Calculated properties

Q: What does DFT-HSE06 give for an In atom (bonded to 4 O at 2.03 to 2.12 Å; 3.4 Å from the defect's centre; 5.6 Å into the amorphous InGaZnO4 from the other interface) at an O vacancy (charge +2; 6.3 Å into the amorphous InGaZnO4 from the interface) in a stack of amorphous HfO2 film on amorphous InGaZnO4 (remark: one small model of the interface; includes a wider rearrangement of the stack; atoms move off their sites)?
A: The indium partial atomic charge (IAO scheme, ground state) is 1.20 e.